DFT results

We ran PBEsol on Zn_Li (site 1 of 3) in Li₂MgSi (P-43m) (on 1 of 16 sublattice sites) and found that its calculated E_gap (HOMO-LUMO) is 0.000 eV. When C_N in ScGa₂AlN₄ (P-42m) (25% C substitution) is calculated with PBE0, the calculated E_gap (HOMO-LUMO) is 2.379 eV, the total spin moment per cell is 1 Bohr magnetons and the highest spin magnetic moment among all atomic sites is 0.380 Bohr magnetons. We ran HSEsol on CsHgSb (P63/mmc) and found that its calculated E_gap (HOMO-LUMO) is 0.048 eV. We ran LDA on P_Se (site 2 of 3) in InGa₃TeSe₃ (P3m1) (on 1 of 12 sublattice sites) (remark: doubtful: the moment doesn't fit the electron count, so bands are partly filled on this k-mesh) and found that its calculated E_gap (HOMO-LUMO) is 0.000 eV. We ran r2SCAN on HgZnSeTe (R3m) and found that its calculated E_gap (HOMO-LUMO) is 0.139 eV. We ran LDA on Sn₃Ge₉Si₄ (P3m1) and found that its calculated E_gap (HOMO-LUMO) is 0.000 eV. We ran r2SCAN0+D4 on Cu_Zn in zinc(II) fluoride (Pbcn) (25% Cu substitution) and found that its calculated E_gap (HOMO-LUMO) is 6.043 eV, its total spin moment per cell is 1 Bohr magnetons and its highest spin magnetic moment among all atomic sites is 0.865 Bohr magnetons. When Sb_Ni in nickelous oxide (R-3m) (on 1 of 14 sublattice sites) is calculated with PBEsol (remark: doubtful: the moment doesn't fit the electron count, so bands are partly filled on this k-mesh), the calculated E_gap (HOMO-LUMO) is 0.000 eV. We ran PBEsol on Au_Sn (site 2 of 2) in Pb₂Sn₄Se₃Te₃ (P2/m) (on 1 of 8 sublattice sites) and found that its calculated E_gap (HOMO-LUMO) is 0.000 eV. We ran PBEsol on v_B× in Ni₂₀B₆Sn₃ (Fm-3m) (29 atoms/cell) and found that its calculated E_gap (HOMO-LUMO) is 0.000 eV. When Al_Cd (next to 4 Se) in Cd₄Se₃Te (Pmm2) (25% Al substitution) is calculated with r2SCAN, the calculated E_gap (HOMO-LUMO) is 0.000 eV. We ran HSE06 on Cu substituting for Zn (site 2 of 2) in Zn2InAl3O8 (Cm) (1 in 4) and found that its calculated E_gap (HOMO-LUMO) is 2.567 eV, its total spin moment per cell is 1 Bohr magnetons and its highest spin magnetic moment among all atomic sites is 0.766 Bohr magnetons. We ran HSEsol on N_S (site 2 of 4) in SnPtS₄ (P3m1) (25% N substitution) and found that its calculated E_gap (HOMO-LUMO) is 0.000 eV. When v_Sb× in InAlPSb (Pmm2) (32 atoms/cell) is calculated with PBE, the calculated E_gap (HOMO-LUMO) is 0.044 eV. We ran PBE+D3(BJ) on Al_Zn in ZnCd₃O₄ (P-43m) (on 1 of 4 sublattice sites) and found that its calculated E_gap (HOMO-LUMO) is 0.000 eV. We ran LDA on spinel Sn3N4 (Fd-3m) and found that its calculated E_gap (HOMO-LUMO) is 0.194 eV. We ran HSE03 on BiSb3Te6 (Cm) and found that its calculated E_gap (HOMO-LUMO) is 0.134 eV. We ran B3LYP on v_Mg× in lithium magnesium nitride (Pnma) (24 atoms/cell) and found that its calculated E_gap (HOMO-LUMO) is 0.000 eV, its total spin moment per cell is 2 Bohr magnetons and its highest spin magnetic moment among all atomic sites is 0.346 Bohr magnetons. We ran HSE06 on As substituting for Se (site 2 of 3) in SnSSe (P3m1) (1 in 12) and found that its calculated E_gap (HOMO-LUMO) is 0.000 eV, its total spin moment per cell is 1 Bohr magnetons and its highest spin magnetic moment among all atomic sites is 0.239 Bohr magnetons. We ran GFN1-xTB (tight binding) on Ga_Si (next to 2 Ge and 2 Si) in Ge₇Si₅ (C2) (20% Ga substitution) and found that its calculated E_gap (HOMO-LUMO) is 0.000 eV. We ran r2SCAN+D3(BJ) on Al_Zn (site 3 of 3) in Zn₃In₂S₆ (P3m1) (on 1 of 9 sublattice sites) (remark: doubtful: the moment doesn't fit the electron count, so bands are partly filled on this k-mesh) and found that its calculated E_gap (HOMO-LUMO) is 0.000 eV. We ran PBE on Zn_In (site 3 of 3) in In₆AsSb₅ (P-4m2) (on 1 of 12 sublattice sites) and found that its calculated E_gap (HOMO-LUMO) is 0.000 eV. We ran PBE+D3(BJ) on v_Mo× in W₃MoS₈ (P-6m2) (48 atoms/cell) (remark: doubtful: the moment doesn't fit the electron count, so bands are partly filled on this k-mesh) and found that its calculated E_gap (HOMO-LUMO) is 0.000 eV. When Sb substituting for Sn in ZrSnS2Se2 (P3m1) (1 in 4) is calculated with LDA, the calculated E_gap (HOMO-LUMO) is 0.000 eV.